We ran DD-PBE0 on HSE06 geometries on Al on Ge's site next to F on O's site in alpha-quartz GeO2 (space group P3121) (charge +1, spin 1/2, about C1 symmetry, nucleus: Ge with 4 O at 1.73 to 1.74 Å, 3.54 Å from the atom with the most spin) (remark: HSE06, which gave the structure, may spread the hole too far) and found that its C_Q(⁷³Ge) is -8.37 MHz and its spin-up minus spin-down electron count in the atom's Voronoi cell is -0.001 electrons. We ran DD-PBE0 on HSE06 geometries on Be on Al's site next to Ge on Al's site in wurtzite AlN (space group P63mc) (charge -1, spin 1/2, about Cs symmetry, nucleus: Ge with 4 N at 1.95 to 2.00 Å, part of the defect and with the most spin) (remark: this charge is never the stable one; the sign means little, as η is near 1) and found that its C_Q(⁷³Ge) is -18.5 MHz.